compound, space group, case, method, formation enthalpy [eV/atom]
NiMnO₃, No. 12, -, DFT (r2SCAN), -1.62
PdB, P1, -, DFT (r2SCAN), -0.13
Ni₄BiAs₃, No. 63, -, DFT (r2SCAN), -0.18
MnAs₂O₆, No. 162, -, DFT (r2SCAN), -1.53
SrNi₂C₂, No. 65, -, DFT (r2SCAN), 0.05
Fe₃O₂F₅, No. 14, -, r²SCAN+U, -2.29
Fe₃GaSb₂, No. 191, -, DFT (r2SCAN), 0.11
Ta2Mn3Ge, P-3m1, -, DFT (r2SCAN), -0.09
Ni₄Bi₂S, No. 63, -, r²SCAN+rVV10, -0.06
Pt₃CTe, No. 6, -, r²SCAN+rVV10, -0.07
FeBSe₃, No. 51, NSP calculation, r²SCAN+rVV10, -0.02
Ta₂MoN₅, No. 63, -, DFT (r2SCAN), -0.87
CaCuSnS₂, No. 6, NSP calculation, DFT (r2SCAN), -1.11
Ruddlesden-Popper Sr₂HfO₄, No. 139, -, DFT (r2SCAN), -3.43
BiGeRuO₆, No. 149, -, r²SCAN+rVV10, -1.46
HfTaFe₄, No. 216, -, DFT (r2SCAN), -0.16